Computed values

Compound, Case, Method, Remark, "Log10 of the equilibrium fractional coverage by the intact molecule, ignoring reactions (250 °C)"
amorphous SiO2 with 4.1 OH per nm², "Co(CO)3(NO) adsorbed on a full inhibitor layer of (dimethylamino)trimethylsilane (bound by SiMe3(NMe2) + H* → SiC3H9* + C2H7N; 2.8 per nm²), less one molecule per cell,, 1.45 nm² cell, gas at 10 Pa", transition-state theory on r²SCAN+rVV10, not checked against measurements; one patch of a glass that a learned potential made; the slab has a lower form; with estimated vibrations, -7.7